Compound; Symmetry; Theory; Lowest optical phonon at the zone centre (negative if imaginary) [cm⁻¹]
GdAuSTe; R-3m; r2SCAN+D3(BJ); 26.07